Computed values

At the LAK on r²SCAN geometries level, an O atom (bonded to 2 In and 2 Zn; to 2 In and 1 Zn without the defect; 2.80 Å from the defect) at interstitial H (charge -1; as a hydroxyl; nearest metals Zn at 2.6 Å, In at 2.6 Å, In at 2.7 Å, Ga at 3.0 Å and In at 3.4 Å) in amorphous InGaZnO4 (cooled at 270 K/ps) (remark: such values missed their lab check; a learned potential made the glass; metals trap two of the electrons, and in HSE06 such forms are almost never as stable as charge +1) shows a ¹⁷O C_Q of 3.99 MHz.
At the DFT-r2SCAN level, an O atom (of a hydroxyl; neighbours Ga at 1.96 Å (which has 4 O), Zn at 1.99 Å (4 O), Zn at 2.14 Å (4 O); H at 1.017 Å; 1.02 Å from the defect) at interstitial H (charge -1; as a hydroxyl; nearest metals Ga at 2.4 Å, Zn at 2.5 Å, Zn at 2.5 Å, Zn at 2.7 Å and Ga at 2.7 Å) in amorphous oxide with a metal composition of In:Ga:Zn = 1:3:2 (remark: such values missed their lab check; a learned potential made the glass; metals trap two of the electrons, and in HSE06 such forms are almost never as stable as charge +1; includes a lasting rearrangement of the glass; the sign means little, as η is near 1) shows a ¹⁷O C_Q of 3.45 MHz and an electric field gradient asymmetry parameter of 0.95.